non-crystalline InGaZnO4, O atom (bonded to 3 In and 1 Zn at 1.87 to 2.60 Å), defect-free quenched configuration #2 by HSE06 on r2SCAN geometries (remark: such values missed their lab check; a learned potential made the glass; the sign means little, as η is near 1) => ¹⁷O NMR quadrupolar coupling parameter C_Q 1.38 MHz
Ni(dmap) adsorbed on Ni-terminated δ-Ni2Si(100) (axes b < a < c), dmap: 1-dimethylamino-2-propoxide by rev-vdW-DF2 => sum of net atomic Bader charges over the adsorbate -0.64 e, ΔΦ upon adsorption (1 adsorbate per 1.05 nm²) -1.29 eV, highest-frequency harmonic mode of the adsorbate 3038 1/cm
neutral Hf atom interacting with a neutral Ir atom in vacuum, lowest-energy state found, separate α and β spatial orbitals by scalar-relativistic r2SCAN (remark: spin-contaminated, so the true ground state's may differ) => excess of α over β electrons at an interatomic distance of 0.6 Å 1
breithauptite (NiSb) by RPBE + Boltzmann transport (remark: the same calculation in r2SCAN missed its lab check) => electrical resistivity due to phonon scattering at 673 K, current along a 23.5 micro-ohm cm, c-axis phonon-limited resistivity at 673 K 30.5 micro-ohm cm, orientationally averaged phonon-limited resistivity at 673 K 25.5 micro-ohm cm